Computed values

Q: What does HSE06 give for a neutral Pb antisite on the Te site (Pb_{Te}) (site 2 of 4) in Pb3Sn3Se2Te4 (space group Cm) (36-site supercell)?
A: The theoretical electronic gap between occupied and empty levels is 0.000 eV.

Q: What does HSE06 give for a neutral Mo antisite on the Nb site (Mo_{Nb}) in NbMo4Pt2Cu (space group P-4m2) (32-site supercell)?
A: The density of states N(E) averaged over approximately E_F ± 0.4 eV is 0.547 states/eV per atom.

Task: estimate the HSE06 result for Y6SiTe3Se2 (space group C2/m).
Answer: density of states N(E) averaged over approximately E_F ± 0.4 eV 0.338 states/eV per atom

Task: estimate the HSE06 result for the (010) surface of β-B2O3 (space group Cmc21) (4.6 Å film).
Answer: theoretical smallest valence-to-conduction band gap at the same k-point 8.304 eV

Task: estimate the r2SCAN+D3(BJ) result for a Ge-for-Bi substitution (Ge_{Bi}) (14-fold site) in Sr8Bi4OF2 (space group I4/mmm) (1 of 8 replaced) (remark: doubtful: the moment doesn't fit the electron count, so bands are partly filled on this k-mesh).
Answer: M_tot per cell 0.550 μB and maximum site-projected spin moment 0.196 μB

Task: estimate the GGA-PBEsol result for a neutral Cu-on-Al antisite in Y3Cu2Al (space group P4/mmm) (24-atom cell).
Answer: density of states N(E) averaged over approximately E_F ± 0.4 eV 0.773 states/eV per atom

Q: What does HSE06 give for Ca2PN3(001) surface (space group Cmce) (11.2 Å slab)?
A: The theoretical smallest valence-to-conduction band gap at the same k-point is 3.450 eV.

Task: estimate the HSE06 result for a neutral Te-on-Br antisite in a sheet of RhTeBr (36-atom cell, from the pure elements) (remark: doubtful: it includes the strain energy of another functional's geometry).
Answer: E_form 1.3 eV

Task: estimate the r²SCAN result for HfPdAgIn(110) surface (space group F-43m) (7.0 Å slab).
Answer: ⟨d_NN⟩ 2.770 Å, extent of the slab's atomic coordinates along the surface normal 5.344 Å and min. internuclear distance 2.677 Å

Task: estimate the r²SCAN result for a (001)-cut slab of Co2Pt (roughly 11 angstroms thick).
Answer: total magnetic moment per atom 1.4 μB/atom

Q: What does vdW-DF-C09 give for the (10-10) surface of Ti3TaSn2 (space group P-3m1) (12.1 Å film) (remark: doubtful: it includes the strain energy of another functional's geometry)?
A: The γ_surf is 2.1 J/m².

Task: estimate the MS2 result for a Sn-for-P substitution (Sn_{P}) (site 3 of 4) in Ga2AlP2As (space group P3m1) (1 of 12 replaced) (remark: doubtful: it includes the strain energy of another functional's geometry).
Answer: substitutional energy 2.1 eV

Task: estimate the HSE06 result for an As-for-Ta substitution (As_{Ta}) in θ-tantalum mononitride (1 of 18 replaced).
Answer: substitutional energy 5.8 eV

Q: What does r2SCAN+rVV10+SOC give for a neutral B antisite on the Si site (B_{Si}) in T2-Ta5B2Si (32-atom simulation cell, with respect to the elemental phases) (remark: doubtful: it includes the strain energy of another functional's geometry)?
A: The E_form is 1.6 eV.

Task: estimate the r2SCAN+SOC result for Hf substituting for Ca in CaRuZn (space group C2/m) (1 in 12) (remark: doubtful: it includes the strain energy of another functional's geometry).
Answer: substitutional energy 0.0 eV

Q: What does r2SCAN+rVV10 give for InGaAsSb (space group Cm)?
A: The theoretical electronic gap between occupied and empty levels is 0.000 eV.